According to PET-OMAD-S (machine-learned potential), the (100) surface of SnSi2CGe2 in I-4m2 (5.5 Å film) has a surface energy per unit area of 0.80 J m⁻².
According to PBE+D3(BJ), a two-dimensional crystal of VPBr in P3m1, trigonal (2-layer-thick film) has an average DOS within approximately ±0.2 eV of the Fermi level of 0.795 states/eV per atom, a spin polarization near the Fermi level of 99.57 % and a maximum atom-resolved spin moment of 0.965 Bohr magnetons.
According to DFT-r2SCAN, the (001) surface of CuZn2As2O8 in P-1 (18.8 Å film) has a magnetization M of 0.08 μB per atom.
At the DFT (LDA) level, AlGa2Nb3N8 in Pm shows a mean interatomic distance between gallium and its 4 nearest neighbouring atoms of 1.923 Å and a mean interatomic distance between aluminum and its 4 nearest neighbouring atoms of 1.886 Å.
According to DFT-PBE, the (100) surface of ZrTiSi2 in P21/m (10.3 Å film) has a workfunction of 3.66 eV.
At the DFT-PBEsol level, Ge₂SbAuTe₅ in P3m1, trigonal (remark: doubtful: it includes the strain energy of another functional's geometry) shows a heat of formation of -0.04 eV/atom.
According to PET-MAD-S 1.6 (machine-learned potential), Ti₃WCu₄ in I4mm, tetragonal has a Voigt–Reuss–Hill shear modulus of 54.63 GPa, a Young's modulus (Voigt–Reuss–Hill average) of 146.3 GPa, an ω_max(Γ) of the simulation cell of 295.7 cm-1 and a formation energy referenced to the P4/nmm phases of TiCu and WCu of -0.030 meV/atom.
According to DFT-HSE06, a Pb-on-Sn substitution in ordered Si₀.₅Ge₀.₂₅Sn₀.₂₅ in P4̄m2, tetragonal (+2.4% equibiaxial strain parallel to (001), Pb doping level 12.5%) has a calculated maximum gap around the Fermi energy of 0.577 eV and a calculated highest occupied to lowest unoccupied eigenvalue gap of 0.577 eV.
At the DFT-HSE06 level, an I-on-Se substitution (site 1 of 3) in a sheet of Sb₂Se₃ (I doping level: 5.56%) (remark: doubtful) shows an ionization energy of 4.97 eV.
At the DFT-PBEsol level, MnP-type PtSi(010) (thickness t = 7.2 Å) shows an average DOS within approximately ±0.2 eV of the Fermi level of 0.363 states/eV per atom.
According to DFT-PBE, Ga substituting for Ge (site 1 of 2) in SnGe2Si3N8 in Pm (1 in 4) (remark: doubtful) has a net μ_spin per cell of 0.000 Bohr magnetons and a maximum atom-resolved spin moment of 0.000 Bohr magnetons.
At the PBE+D3(BJ) level, a Zn-on-Ga substitution in ordered In₀.₇₅Ga₀.₂₅Se₀.₇₅S₀.₂₅ in P3m1, trigonal (sublattice concentration 1/4) shows a substitution energy E_sub of 0.54 eV.